Calculated properties

According to HSE06 ΔSCF on r2SCAN+rVV10 geometries, a surface Si atom (bonded to 3 N, and to Cl of the adsorbate; 0.3 Å above the adsorbate-free surface's top heavy atom) beside intact adsorbed SiH2Cl2 on pristine β-Si<sub>3</sub>N<sub>4</sub>(10-10) (0.76 nm⁻² coverage) (remark: its lab check passed, but had no case like this; at best metastable, as a reacted form is lower) has a core-level Si 2p3/2 binding energy (from the vacuum level of the adsorbate-free surface, calibrated to one measured line) of 108.39 eV and a core-level Si 2p3/2 binding-energy shift (relative to the substrate's own line) of 0.95 eV.
At the PBEsol ΔSCF on r2SCAN+rVV10 geometries level, a surface Si atom (bonded to 3 Si, and to N of the adsorbate; 0.3 Å below the adsorbate-free surface's top heavy atom; one of 2 alike) beside intact adsorbed SiH2(NEt2)2 on Si(100)-p(2×2) (clean, buckled dimers) (0.42 nm⁻² coverage) (remark: its lab check passed, but had no case like this; partly dissociated, with a bond stretched by over 18%; at best metastable, as a reacted form is lower) shows a core-level Si 2p3/2 binding energy (from the vacuum level of the adsorbate-free surface, calibrated to one measured line) of 104.77 eV and a core-level Si 2p3/2 binding-energy shift (relative to the substrate's own line) of 0.43 eV.